[PBEsol + Landauer transport] Ta-doped Σ9 (114)[1-10] symmetric tilt grain boundary in bcc W, solute in place of W, solute density per area 2.35 nm⁻² (remark: the same calculation in r2SCAN missed its lab check on pure metals' clean boundaries; may not be converged): specific resistance added to the clean boundary's = -0.050 fΩ m², specific resistance = 1.17 fΩ m², mean electron reflection probability = 52.7 %, Landauer conductance per area = 0.4496 ×10¹⁵ S/m²
[r2SCAN + Landauer transport] C interstitial at the asymmetric Σ27 (1 -4 1)/(-11 -4 5) grain boundary in fcc Ir (35.4° misorientation), site 3 of 148, sorted from most to least stable with an ML potential, 1.06 solute atoms nm⁻² (remark: this method missed its lab check on pure metals' clean boundaries; the solute changed the boundary's structure): specific resistance added to the clean boundary's = 0.055 fΩ m², specific resistance = 0.678 fΩ m², mean electron reflection probability (incident from the (1 -4 1) grain) = 58.4 %, mean electron reflection probability (incident from the (-11 -4 5) grain) = 57.5 %, Landauer conductance per area = 0.8555 ×10¹⁵ S/m²
[PBEsol + Landauer transport] Zn in fcc Cu (at the Σ7 (321)[-111] STGB), solute in place of Cu, solute density per area 4.18 nm⁻² (remark: the same calculation in r2SCAN missed its lab check on pure metals' clean boundaries; may not be converged): specific resistance added to the clean boundary's = -0.025 fΩ m², specific resistance = 0.130 fΩ m², mean electron reflection probability = 13.0 %, Landauer conductance per area = 0.9970 ×10¹⁵ S/m²
[PBEsol + Landauer transport] bcc Mo Σ13(510)[001] symmetric tilt GB with Mn solute, solute in place of Mo, solute density per area 1.32 nm⁻² (remark: the same calculation in r2SCAN missed its lab check on pure metals' clean boundaries; the functionals differ widely on the added resistance; what a magnetic solute adds depends strongly on the functional; the functionals differ on the solute's moment; may not be converged): specific resistance added to the clean boundary's = 0.010 fΩ m², specific resistance = 0.570 fΩ m², mean electron reflection probability = 42.0 %, Landauer conductance per area = 0.7372 ×10¹⁵ S/m²
[PBEsol + Landauer transport] Co at the Σ9 (221)[1-10] symmetric tilt grain boundary in fcc Rh, substituting for Rh, 4.62 solute atoms per nm² (remark: the same calculation in r2SCAN missed its lab check on pure metals' clean boundaries; the functionals differ widely on the added resistance; what a magnetic solute adds depends strongly on the functional; may not be converged): specific resistance added to the clean boundary's = 0.020 fΩ m², specific resistance = 0.427 fΩ m², mean electron reflection probability = 48.9 %, Landauer conductance per area = 1.145 ×10¹⁵ S/m²
[PBEsol + Landauer transport] Ti substituting for Ru at the Σ5 (210)[001] symmetric tilt grain boundary in CsCl-type RuAl, 0.84 solute atoms per nm² (remark: the same calculation in r2SCAN missed its lab check on pure metals' clean boundaries; may not be converged): specific resistance added to the clean boundary's = 0.32 fΩ m², specific resistance = 2.02 fΩ m², mean electron reflection probability = 73.0 %, Landauer conductance per area = 0.3614 ×10¹⁵ S/m²